Computed values

Formula  Symmetry  System  Theory  Substitutional energy [eV]
tetragonal Cu3 Sb1 Te4  I$\bar{4}$2m  substitutional Zn on the Cu site (site 2 of 2), 1 in 12  PET-MAD-S 1.6 (machine-learned potential)  -0.6
trigonal Cd1 Mg1 Se3 Zn1  P3m1  substitutional I on the Se site (next to 1 Cd and 3 Mg), 1 in 12  PBEsol  1.4
monoclinic La1 Mg8 Zn4  C2/m  substitutional Al on the Mg site (12-fold site), 1 in 16  r²SCAN  -0.2
kesterite CZGS  I-4, no. 82  Ag dopant on a Cu site (site 1 of 2), on 1 of 8 sublattice sites  PBEsol  0.6